Simulation summary

[PBEsol ΔSCF on r2SCAN+rVV10 geometries] (101) face of alpha-cristobalite SiO2 carrying 4.9 hydroxyls per square nanometre as single silanols, C atom (in C6H17HfN2S; bonded to 3 H and N; one of 2 alike) of the adsorbed product of the step O-Hf(NEtMe)3* + H2S → O-Hf(NEtMe)2(SH)* + HNEtMe (earlier: Hf(NEtMe)4 binds at O-H and loses NEtMe as HNEtMe), surface coverage 0.61 nm⁻² (remark: not checked against measurements; the product may have lower forms): core-level C 1s binding-energy shift relative to C bonded to 3 H and N in gaseous Hf(NEtMe)4, a mean over 4 such atoms = -0.18 eV
[PBEsol ΔSCF on r2SCAN+rVV10 geometries] amorphous HfO2 bearing 6.7 OH groups per square nanometer, C atom (bonded to 3 H and Si; one of 2 alike) of intact adsorbed SiMe2Cl2, surface coverage 0.84 nm⁻² (remark: not checked against measurements; one small patch, and a learned potential made the glass; at best metastable, as a reacted form is lower; a bond of the surface opens): core-level C 1s binding-energy shift (relative to C bonded to 3 H and Si in gaseous SiMe2Cl2) = -1.61 eV